1. 4H-SiC in P63mc, B on Si's site next to a vacancy of C, on the hexagonal site of C and the quasi-cubic site of Si, net spin 0 μB at charge +1 and 1 μB at charge 0, in a metastable form at charge +1: HSE06 + one-dimensional multiphonon theory (remark: from an extrapolated curve; other routes probably dominate; such values missed their lab check badly, and real capture can be far faster) direct nonradiative multiphonon electron capture cross section at room temperature, initial charge state +1 4.2e-15 cm², direct nonradiative multiphonon electron capture cross section at T = 150 K, initial charge state +1 5.5e-15 cm², direct nonradiative multiphonon electron capture cross section at T = 450 K, initial charge state +1 4.6e-15 cm², electron trapping coefficient at room temperature via direct multiphonon emission, trap charge state +1 prior to capture 8.2e-08 cm³/s, thermal activation energy of σ$_{n}$ near 300 K, electron capture at q = +1 0.00 eV
2. monoclinic HfO2 in P21/c, Hg on Hf's site, net spin 0 μB at charge 0 and 1 μB at charge -1: r2SCAN + one-dimensional multiphonon theory with HSE06 coupling (remark: a lower electronic state was found; one vibration describes it poorly; the host also self-traps holes; near or past the s-wave limit, so it only shows fast capture; such values missed their lab check badly, and real capture can be far faster) direct MPE hole capture cross section at room temperature (initial charge -1) 3.5e-14 cm²
3. beta-Si3N4 in P63/m, As on Si's site, net spin 0 μB at charge +1 and 1 μB at charge 0: HISS + one-dimensional multiphonon theory with HSE06 coupling (remark: one charge is never the lowest (negative U); such values missed their lab check badly, and real capture can be far faster) direct MPE hole capture cross section at room temperature (initial charge 0) 4.7e-24 cm²
4. wurtzite GaN in P6$_{3}$mc, substitutional Si impurity at the N site, total spin moment of 1 μB in the +2 charge state and 2 μB in the +1 charge state, with a metastable structure in the +2 charge state: HSE06 + one-dimensional multiphonon theory (remark: one charge is never the lowest (negative U); the same atoms are lower as another defect; the carrier changes its orbital on the way; from an extrapolated curve; other routes probably dominate; such values missed their lab check badly, and real capture can be far faster) direct MPE hole capture cross section at room temperature (initial charge +1) 1.7e-19 cm², direct MPE hole capture cross section at 150 K (initial charge +1) 4.2e-20 cm², direct MPE hole capture cross section at 450 K (initial charge +1) 2.9e-19 cm², hole capture coefficient C$_{p}$ at room temperature by direct multiphonon capture, initial charge state +1 1.7e-12 cm³/s, thermal activation energy of σ$_{p}$ near 300 K, hole capture by the defect in charge state +1 0.04 eV
5. ZnGaInO$_{4}$ in P2/m, complex of a substitutional Mg impurity at the Zn site and an O-site vacancy, ordered cations, at the O site with nearest neighbours 3 In + 1 Zn (d$_{avg}$ = 2.12 Å), spin moment 0 μB in the +2 charge state and 1 μB in the +1 charge state: HSE06 + one-dimensional multiphonon theory (remark: one charge is never the lowest (negative U); the pair isn't bound at some charges; from an extrapolated curve; near or past the s-wave limit, so it only shows fast capture; such values missed their lab check badly, and real capture can be far faster) direct nonradiative multiphonon electron capture cross section at room temperature, initial charge state +2 5.7e-13 cm², direct nonradiative multiphonon electron capture cross section at T = 150 K, initial charge state +2 3.4e-13 cm², direct nonradiative multiphonon electron capture cross section at T = 450 K, initial charge state +2 6.4e-13 cm², electron trapping coefficient at room temperature via direct multiphonon emission, trap charge state +2 prior to capture 1.3e-05 cm³/s, thermal activation energy of σ$_{n}$ near 300 K, electron capture at q = +2 0.01 eV